At the PBE0 level, RbO3Cl in R3m (-0.8% uniaxial strain along [1-100]) shows a computed lowest direct band-gap energy E_dir of 7.777 eV.
According to WC, Al3NP2 in P3m1 (on the lattice of Ga3NP2) (remark: doubtful: the gap is so narrow that the bands may be crossed or inverted) has a computed lowest direct band-gap energy E_dir of 0.045 eV.